Computed values

crystal, space group, case, theory, result
AuPdZn, I4mm, -, optB88-vdW, "resistivity times mean free path, ρλ (in the basal plane) 11.55 10⁻¹⁶ Ω m²; resistivity times mean free path, ρλ (along c) 9.808 10⁻¹⁶ Ω m²"
Au2BrCs3, Immm, -, HSE06, lowest optical phonon at the zone centre (negative if imaginary) 26.58 cm⁻¹
GaOTi, P4/nmm, -, HSE06, elastic constant C33 631.4 GPa; elastic constant C44 46.30 GPa; Poisson's ratio (Hill average) 0.281
GeHfMo, Pnma, -1% biaxial strain in the (010) plane, SevenNet-0 (machine-learned potential), volume 17.4 Å³ per atom
AuBa2Pt, Amm2, -, LDA, density of states within about 0.2 eV of the Fermi level 0.547 states/eV per atom; mean Fermi velocity 5.170 10⁵ m/s
Al4GaSb5, I-4m2, -, PBEsol, elastic constant C13 39.73 GPa; elastic constant C33 80.42 GPa; elastic constant C44 37.32 GPa; Poisson's ratio (Hill average) 0.267; Vickers hardness (empirical estimate) 4.449 GPa; longitudinal speed of sound in a polycrystal 4.541 km/s
AlGaO8Sb2, P2, +1% biaxial strain in the (001) plane, r2SCAN, lowest optical phonon at the zone centre (negative if imaginary) 174.5 cm⁻¹; mean electronic relative permittivity 3.979; long-wavelength refractive index (mean over directions) 1.995
Sc2Se2Te, Immm, -, PBEsol, mean electron effective mass 0.41 electron masses